Computed values

| crystal | symmetry | functional | result |
|---|---|---|---|
| MgCu5 | C2/m, No. 12 | DFT-HSE06 | DOS within ~0.2 eV of EF 0.245 states/eV per atom |
| Ti4CoSn | P4/mcc | SCAN+rVV10 | DOS within ~0.4 eV of EF 1.220 states/eV per atom |